{"formula": "wet-etch reaction in which aqueous HF2⁻ cleaves the P-O bond of PO(OH)2-OPO(OH)2 (a molecular model of phosphosilicate glass)", "case": "3 extra explicit H2O, [etchant] = 1 M, associative pathway", "xc": "LC-ωPBE-D3(BJ)/SMD//B3LYP-D4", "remark": "this method missed its lab check; the change with temperature is unreliable", "log10 of the pseudo-first-order Eyring rate constant per bond in s⁻¹ at 80 °C and 1 mol/L etchant": -0.9}
{"formula": "the aqueous cleavage of the Si-O bond of Si(CH2CH2CF3)(CH3)2-OSiH3 (a cluster model of a silylated oxide or low-k film) by OH⁻", "case": "3 further explicit waters, etchant at 1 mol/L, associative path", "xc": "ωB97M-V/C-PCM//B3LYP-D4", "remark": "this method missed its lab check; the change with temperature is unreliable", "log10 of the pseudo-first-order Eyring rate constant per bond in s⁻¹ at 80 °C and 1 mol/L etchant": 1.0}
{"formula": "aqueous cleavage of the Si-H bond of Si(OH)3-H by OH⁻ with N(CH3)4⁺", "case": "3 additional explicit water molecules, 1 M preassociated etchant, associative pathway", "xc": "LC-ωPBE-D3(BJ)/SMD//B3LYP-D4", "remark": "this method missed its lab check; the change with temperature is unreliable; B3LYP-D4 and ωB97M-V disagree, so the saddle may be misplaced", "log10 k (Eyring, per bond, k in s⁻¹, 80 °C, 1 M preassociated etchant)": 4.6}
{"formula": "the aqueous cleavage of the Ge-O bond of GeF3-OSi(OH)3 (a cluster model of a silicate of Ge) by OH⁻", "case": "3 further explicit waters, etchant at 1 mol/L, associative path", "xc": "LC-ωPBE-D3(BJ)/SMD//B3LYP-D4", "remark": "this method missed its lab check; the change with temperature is unreliable", "log10 of the pseudo-first-order Eyring rate constant per bond in s⁻¹ at 80 °C and 1 mol/L etchant": 6.9}